Calculated properties

* Si-site-doped SiGe (F-43m) with 7.3×10²⁰ S atoms per cm³ (3.12% of that sublattice), non-SOC calculation, atomically ordered alloy, regular array of charge-neutral dopants, local symmetry -43m, undoped lattice constants from r2SCAN: TASK on r2SCAN geometries (remark: not checked against measurements; another form is close in energy, and other methods may prefer it; its carriers are neither clearly free nor bound) undoped-host L-valley offset EL − Ec 0.541 eV
* Si-site-doped SiGe (F-43m) with 3.7×10²⁰ Mn atoms per cm³ (1.56% of that sublattice), ordered alloy, periodically repeated neutral dopants, lattice constants fixed at the undoped r2SCAN values, no SOC: TASK on r2SCAN geometries (remark: not checked against measurements; its carriers are neither clearly free nor bound) undoped-host L-valley offset EL − Ec 0.541 eV, L-valley energy relative to the conduction band edge (doped minus undoped) -0.005 eV